Simulation summary

Formula; Space group; Method; Mean electron effective mass [electron masses]
MgSbS2I; C2/m, No. 12; GGA-PBEsol; 0.34